First-principles data

orthorhombic Hf2Se3S (#31)
functional: r2SCAN+rVV10
heat capacity per unit mass at constant volume and 298 K: 0.226 J g⁻¹ K⁻¹

monoclinic C4H10CdCl4F6N2 (#15)
functional: r2SCAN+rVV10
heat capacity per unit mass at constant volume and 298 K: 0.746 J g⁻¹ K⁻¹

Ba2B2O5 (P-1)
functional: r²SCAN
heat capacity per unit mass at constant volume and 298 K: 0.404 J g⁻¹ K⁻¹

spinel Y2ZnSe4
functional: r2SCAN+rVV10
heat capacity per unit mass at constant volume and 298 K: 0.299 J g⁻¹ K⁻¹

M-fergusonite terbium niobate
functional: r²SCAN
heat capacity per unit mass at constant volume and 298 K: 0.360 J g⁻¹ K⁻¹

TlFe3(SO4)2(OH)6 (R-3m)
functional: r2SCAN+U
heat capacity per unit mass at constant volume and 298 K: 0.592 J g⁻¹ K⁻¹

monoclinic BaCu2F8 (#5)
functional: r²SCAN
heat capacity per unit mass at constant volume and 298 K: 0.549 J g⁻¹ K⁻¹

triclinic CoInF6 (#2)
functional: r2SCAN+U
heat capacity per unit mass at constant volume and 298 K: 0.584 J g⁻¹ K⁻¹

tetragonal Zn4O3S (#121)
functional: r²SCAN
heat capacity per unit mass at constant volume and 298 K: 0.486 J g⁻¹ K⁻¹

TeSe3O (P1)
functional: r2SCAN+rVV10
heat capacity per unit mass at constant volume and 298 K: 0.299 J g⁻¹ K⁻¹

triclinic SrPS4 (#2)
functional: r2SCAN+rVV10
heat capacity per unit mass at constant volume and 298 K: 0.523 J g⁻¹ K⁻¹

orthorhombic HfO2 (hafnium oxide) (#61)
functional: r²SCAN
heat capacity per unit mass at constant volume and 298 K: 0.268 J g⁻¹ K⁻¹